First-principles data

At the OFR2 level, a (100)-oriented surface of monoclinic NiAgZn4 intermetallic in C2/m, monoclinic (17.2 Å thick) (remark: doubtful: it includes the strain energy of another functional's geometry) shows a surface formation energy of 1.0 J/m^2.

At the SevenNet-0 (machine-learned potential) level, the (100) surface of Au3Ag5 in I-4m2 (4.1 Å film) shows a surface formation energy of 0.9 J/m^2.

At the r²SCAN level, a (010)-oriented surface of orthorhombic Ba2IrPdIn4 intermetallic in Amm2, orthorhombic (9.0 Å thick) shows a surface formation energy of 0.9 J/m^2.

According to PET-OMat-S (machine-learned potential), the (110) surface of Cu2HfSe2Te in C2/m (11.5 Å film) has a surface formation energy of 0.5 J/m^2.

According to EAM (force field), the (110) surface of TiWMoAl in F-43m (4.4 Å film) has a surface formation energy of 1.6 J/m^2.

At the PBEsol level, a (010)-oriented surface of orthorhombic copper titanium germanide (CuTiGe) in Pnma, orthorhombic (7.6 Å thick) shows a surface formation energy of 2.0 J/m^2.

At the r2SCAN+SOC level, a (001)-oriented surface of orthorhombic Zr6NbRh5 intermetallic in Immm, orthorhombic (13.7 Å thick) (remark: doubtful: it includes the strain energy of another functional's geometry) shows a surface formation energy of 1.6 J/m^2.

According to r²SCAN, a (110)-oriented surface of monoclinic Ga7Al3 intermetallic in C2/m, monoclinic (11.5 Å thick) has a surface formation energy of 0.6 J/m^2.

According to PBEsol, the (100) surface of CsK4H5 in C2/m (11.7 Å film) has a surface formation energy of 0.3 J/m^2.

According to HSE06, a trigonal In3GaPAs3(11-20) slab in P3m1, trigonal (10.5 Å thick) has a surface formation energy of 0.5 J/m^2.

According to r²SCAN, the (11-20) surface of RbBrF6 in R-3m (11.7 Å film) has a surface formation energy of 0.1 J/m^2.

According to r2SCAN+SOC, a (110)-oriented surface of tetragonal barium selenide (Ba2Se3) in I41md, tetragonal (12.8 Å thick) (remark: doubtful: it includes the strain energy of another functional's geometry) has a surface formation energy of 0.4 J/m^2.

At the HSEsol level, a (11-20)-oriented surface of hexagonal vanadium aluminum nitride (V2AlN) in P63/mmc, hexagonal (4.3 Å thick) (remark: doubtful: it includes the strain energy of another functional's geometry) shows a surface formation energy of 2.4 J/m^2.

At the Buckingham (force field) level, an anatase TiO2(101) slab (14.0 Å thick) shows a surface formation energy of 1.4 J/m^2. In experiments on TiO2 (anatase, I41/amd), the mean surface energy is 0.74 J/m² (anhydrous surface).

According to PBEsol, a (10-10)-oriented surface of hexagonal KNa2 intermetallic in P63/mmc, hexagonal (6.3 Å thick) has a surface formation energy of 0.2 J/m^2.

According to PBEsol, a (110)-oriented surface of orthorhombic palladium tin phosphide (Pd7SnP2) in Fmmm, orthorhombic (5.9 Å thick) has a surface formation energy of 1.3 J/m^2.